Calculated properties

Q: What does WC give for Mg2CdHgSe4 (Cm) (remark: doubtful: it includes the strain energy of another functional's geometry)?
A: The formation energy referenced to the R3m phases of Cd3HgSe4 and Mg3HgSe4 is 0.088 meV atom⁻¹.